{"compound": "ordered Hg0.5Zn0.5Se", "space_group": "R3m, rhombohedral", "system": "(11-20)-oriented surface, 4.2 Å slab", "method": "SevenNet-l3i5 (machine-learned potential)", "specific surface energy [J/m^2]": 0.13}
{"compound": "La3In4Ga", "space_group": "I4/mcm, tetragonal", "method": "PET-OMAD-S (machine-learned potential)", "highest Γ-point phonon frequency of the simulation cell [cm-1]": 156.8}
{"compound": "Ge2NBr", "space_group": "Pmn21, orthorhombic", "system": "freestanding sheet, 2 ML", "method": "HSE06@PBE", "theoretical bandgap [eV]": 1.35}
{"compound": "SnC", "space_group": "P63mc", "system": "neutral C vacancy (site 2 of 2), 32-atom cell", "method": "PBEsol", "average outward breathing displacement of the defect's nearest neighbours [Å]": -0.064, "greatest distance moved by any host atom [Å]": 0.117}
{"compound": "AgO", "space_group": "P42/mmc, tetragonal", "system": "neutral H interstitial (H_i), simulation box of 32 atoms", "method": "PBE", "DOS within ~0.4 eV of EF [states/eV per atom]": 0.460}
{"compound": "CdSiCl6", "space_group": "R3, rhombohedral", "system": "freestanding sheet, 2 ML", "method": "rev-vdW-DF2", "remark": "doubtful", "E_vac − E_VBM [eV]": 7.65}
{"compound": "CrGaO3", "space_group": "R32, rhombohedral", "method": "PBE", "theoretical widest gap in the density of states around EF [eV]": 1.869, "theoretical gap between the highest occupied and lowest unoccupied levels [eV]": 1.869}
{"compound": "CdI2-type MgI2", "space_group": "P-3m1, trigonal", "system": "freestanding sheet, 4 ML", "method": "r²SCAN+D3(BJ)", "cleavage energy [J/m^2]": 0.20}
{"compound": "Ba2CuO3", "space_group": "Immm, orthorhombic", "system": "(010)-oriented surface, 8.2 Å slab", "method": "PBE", "E_vac − E_VBM [eV]": 3.09}
{"compound": "AlN", "method": "PBE", "E_form [eV/atom]": -1.39, "experiment": "formation enthalpy -318 kJ/mol (hexagonal, 298.15 K)"}
{"compound": "SnSi2", "space_group": "I-4m2, tetragonal", "system": "(100)-oriented surface, 6.2 Å slab, dangling bonds saturated with H", "method": "PET-OMat-S (machine-learned potential)", "surface formation energy with respect to the bulk and H2 molecules [J/m^2]": 0.137}
{"compound": "Ta2WS6", "space_group": "Cm, monoclinic", "system": "freestanding sheet, 2 ML", "method": "PBE+D3(BJ)", "electron work function [eV]": 5.90}